Computed values

Formula; Space group; Method; Result
C11H15NO; P-1; r2SCAN+rVV10; "nearest neighbours (H–N) 1.02 Å; nearest neighbours (C–H) 1.08 Å; nearest neighbours (C–O) 1.24 Å; nearest neighbours (C–C) 1.39 Å"
monoclinic Tl3GdP2S8; P2_1; r2SCAN+rVV10; "nearest neighbours (P–S) 2.02 Å; nearest neighbours (Gd–S) 2.79 Å; nearest neighbours (Tl–S) 3.04 Å"
hexagonal BaAgAs; P6_3/mmc; r2SCAN+rVV10; "nearest neighbours (Ag–As) 2.66 Å; nearest neighbours (Ba–Ag) 3.47 Å"
Cs4PbNp3O12; Im-3m; r²SCAN; "nearest neighbours (Np–O) 1.91 Å; nearest neighbours (Pb–O) 2.53 Å; nearest neighbours (Cs–O) 3.13 Å"